First-principles data

| compound | system | theory | remark | activation energy of the vacancy hop relative to Ta's own (barrier difference less binding) [eV] |
|---|---|---|---|---|
| La_Ta in a-TaN | mean over sites | r2SCAN meta-GGA | not checked against measurements; a learned potential made the glass; some hops differ from the host atom's; other atoms move most in some hops; some hops don't start from their lowest state; sites were chosen for an easy hop of the host's atom | -3.62 |
| Nb_Ta in a-Ru$_{50}$Ta$_{50}$ | mean over sites | RPBE on r²SCAN geometries | the same calculation in r2SCAN missed its lab check; a learned potential made the glass; only 2 sites gave a value; sites were chosen for an easy hop of the host's atom | -0.04 |
| Li_Ta in a-Ru$_{50}$Ta$_{50}$ | mean over sites | PBEsol on r²SCAN geometries | the same calculation in r2SCAN missed its lab check; a learned potential made the glass; only 2 sites gave a value; sites were chosen for an easy hop of the host's atom | -0.65 |
| Ir on Ta's site in amorphous Ta50N32O18 | mean over sites | RPBE on r²SCAN geometries | not checked against measurements; a learned potential made the glass; some hops end in hardly any well; some hops differ from the host atom's; other atoms move most in some hops; sites were chosen for an easy hop of the host's atom | 0.25 |
| Ag on Ta's site in amorphous Cu50Ta50 | mean over sites | PBEsol on r²SCAN geometries | the same calculation in r2SCAN missed its lab check; a learned potential made the glass; only 2 sites gave a value; sites were chosen for an easy hop of the host's atom | -0.21 |
| Rh_Ta in a-Ta$_{50}$N$_{32}$O$_{18}$ | mean over sites | RPBE on r²SCAN geometries | not checked against measurements; a learned potential made the glass; some hops end in hardly any well; some hops differ from the host atom's; sites were chosen for an easy hop of the host's atom | 0.32 |
| Al_Ta in a-Ni$_{50}$Ta$_{50}$ | mean over sites | PBEsol on r²SCAN geometries | the same calculation in r2SCAN missed its lab check; a learned potential made the glass; only 2 sites gave a value; sites were chosen for an easy hop of the host's atom | 0.10 |
| W_Ta in a-Ru$_{50}$Ta$_{50}$ | mean over sites | PBEsol on r²SCAN geometries | the same calculation in r2SCAN missed its lab check; a learned potential made the glass; only 1 site gave a value; sites were chosen for an easy hop of the host's atom | 0.14 |
| Y_Ta in a-Ru$_{50}$Ta$_{50}$ | mean over sites | PBEsol on r²SCAN geometries | the same calculation in r2SCAN missed its lab check; a learned potential made the glass; only 1 site gave a value; sites were chosen for an easy hop of the host's atom | -1.05 |
| Cu on Ta's site in amorphous Ru50Ta50 | mean over sites | RPBE on r²SCAN geometries | the same calculation in r2SCAN missed its lab check; a learned potential made the glass; only 2 sites gave a value; sites were chosen for an easy hop of the host's atom | -0.29 |
| Rh_Ta in a-Cu$_{50}$Ta$_{50}$ | mean over sites | r2SCAN meta-GGA | this method missed its lab check; a learned potential made the glass; only 2 sites gave a value; sites were chosen for an easy hop of the host's atom | 0.82 |
| Ti_Ta in a-Cu$_{50}$Ta$_{50}$ | mean over sites | RPBE on r²SCAN geometries | the same calculation in r2SCAN missed its lab check; a learned potential made the glass; only 2 sites gave a value; sites were chosen for an easy hop of the host's atom | -0.32 |